Formula	Space group	Functional	Density of states within about 0.4 eV of the Fermi level [states/eV per atom]
ordered Hf1.5Zr0.5Rh	P4mm, #99	HISS	0.491
Mg2Zn4TeSSe4	C2/m, #12	PBEsol	0.272